First-principles data

AsGaIn3P3 in Amm2, (001) plane strained biaxially by +3% by PBEsol => energy relative to the unstrained structure 12.13 meV per atom, mean in-plane normal stress in the tension-positive convention 2.545 GPa
GaLiSSe in I2_12_12_1, (010) plane strained biaxially by -1% by PBEsol => volume per atom 21.0 Å3/atom
PtCu3 in P63/mmc by HSE06 (remark: doubtful: it includes the strain energy of another functional's geometry) => energy relative to the Pm-3m phase 23.07 meV per atom
SiGe2P3 in P-1 by PBEsol+D3(BJ) => volume per atom 19.7 Å3/atom
BaO8S2Sr in R-3, under 10 GPa by PBEsol0+SOC => calculated E_g (direct) 9.378 eV
ordered Ge0.6Si0.4 in R-3m, (0001) plane strained biaxially by +4.5% by PET-OMAD-S (machine-learned potential) => lowest zone-center optical phonon frequency (negative if imaginary) 51.63 cm⁻¹
RhW4 in R-3m by HSE06 (remark: doubtful: it includes the strain energy of another functional's geometry) => formation energy 0.20 eV/atom
HgMg2S3 in Cc by r²SCAN => maximum zone-centre vibrational frequency of the computational cell 352.9 cm⁻¹